r2SCAN meta-GGA run on chalcopyrite CdSiAs2 finished: formation energy = -0.20 eV per atom; vs measured: formation enthalpy -74.5 kJ/mol
r²SCAN+U run on KPbVO4 in P-3m1, no spin finished: formation energy = -2.10 eV per atom